Calculated properties

With PBEsol + Boltzmann transport with a constant mean free path, we obtain for orthorhombic FeAl6 (Cmcm) (after r2SCAN structural relaxation, unit cell with b < a < c) (remark: the same calculation in r2SCAN missed its lab check; a component's sign depends on the scattering that is assumed; so anisotropic that a polycrystal's value can lie far from the mean) an ordinary R_H at 295 K (H ∥ a, low-field limit, negative if electron-like) of -1.58 ×10⁻¹⁰ m³/C, an ordinary Hall coefficient R_0 at 295 K in a weak field parallel to b (negative for electron-like carriers) of -6.27 ×10⁻¹⁰ m³/C, an ordinary Hall coefficient R_0 in the low-field limit (T = 295 K, H ∥ c, negative for electrons) of 10.7 ×10⁻¹⁰ m³/C and a directionally averaged low-field Hall coefficient R_0 at T = 295 K of 0.952 ×10⁻¹⁰ m³/C.
With PBEsol + Boltzmann transport with a constant relaxation time, we obtain for monoclinic YCBr (C2/m) (after r2SCAN structural relaxation, unit cell with b < a < c) (remark: the same calculation in r2SCAN missed its lab check on Hall coefficients for a constant mean free path; without dispersion, so weakly bound layers or chains may lie too far apart; so anisotropic that a polycrystal's value can lie far from the mean; numerically unsure, as it hardly conducts in one direction) a directionally averaged low-field Hall coefficient R_0 at T = 295 K of 2.02 ×10⁻¹⁰ m³/C.